Simulation summary

hexagonal GdInO₃(101̄0) deposited on cubic GaN(100) / r²SCAN+rVV10 with HSE06 band edges (remark: 4f levels left out) / valence-band offset (GdInO₃ minus GaN) -1.18 eV / conduction-band offset (GdInO₃ minus GaN) -0.64 eV
orthorhombic AlInN₂(010) [wurtzite (10-10)] deposited on 4H SiC(112̄0) / r²SCAN+rVV10 with HSE06 band edges / valence-band offset (AlInN₂ minus SiC) -0.32 eV / conduction-band offset (AlInN₂ minus SiC) -0.95 eV
orthorhombic Al₂TiO₅(010) deposited on tetragonal AlInP₂(100) [zincblende (110)] / r²SCAN+rVV10 with HSE06 band edges / valence-band offset (Al₂TiO₅ minus AlInP₂) -2.67 eV / conduction-band offset (Al₂TiO₅ minus AlInP₂) -0.14 eV
PtSi(001) contact to Si(001) with tin substituted for silicon at the interface, 0.84×10¹⁴ cm⁻² / r2SCAN (remark: the Fermi level reaches a band edge; an idealized interface; this method failed its lab check) / ΔSBH for electrons (doped − undoped) -0.01 eV
carbon impurity on the Si site at the Si(001)/SiO₂ interface, structural model including a dimer, 0.42×10¹⁴ cm⁻² / r2SCAN (remark: an idealized interface; this method failed its lab check) / ΔE_seg (bulk Si → interface) -0.84 eV / dopant-induced potential step at the SiO₂/Si interface (positive when SiO₂ bands rise relative to Si) 0.01 eV
tetragonal AgGaS₂(101) deposited on trigonal Te(101̄0) / r²SCAN+rVV10 with HSE06 band edges / valence-band offset (AgGaS₂ minus Te) -1.00 eV / conduction-band offset (AgGaS₂ minus Te) 0.86 eV
Ta₀.₉Be₀.₁O₂.₃₅/ML MoS₂ / r2SCAN (remark: a learned potential made the glass; this method failed its lab check) / insulator density 6.689 g/cm^3 / insulator ε∞ 3.859
triclinic Mg₂V₂O₇(001) grown on trigonal Te(101̄0) / r²SCAN+rVV10 / interfacial work of separation 0.27 J/m^2 / shortest film–substrate distance 2.81 angstrom / interfacial dipole shift -0.05 eV